DFT results

compound	space group	functional	magnetic moment [μB per atom]
intermetallic ZrFe₂Zn₂₀	Fd3̄m, No. 227	r2SCAN	0.13
molybdenum chromium arsenide (MoCrAs₄)	Cm, No. 8	r2SCAN	0.00
intermetallic Mo₃Cr₅	Cmmm, No. 65	r2SCAN	0.00
V₂AtCl₅	Pm, No. 6	r2SCAN+U+rVV10	0.00
barium zinc plutonium oxide (BaZnPuO₅)	C2/c, No. 15	r2SCAN	0.00
thallium yttrium iron chloride (TlYFeCl₆)	C2, No. 5	r2SCAN+U+rVV10	0.44
ScNpS3	Cmcm	r2SCAN	0.00
intermetallic Ta₅Mo₄Mn	P4/mmm, No. 123	r2SCAN	0.00